DFT results

Ca3Au2Bi2 (Cmmm, #65); PBEsol; modulus of rigidity (G): 20 GPa; Young's modulus E: 53 GPa
La3HgO (Imma, #74); Meep, on r2SCAN; contrast for dense lines and spaces on the mask: 95.2 %; mask's best-focus shift between two pitches: 11.9 nm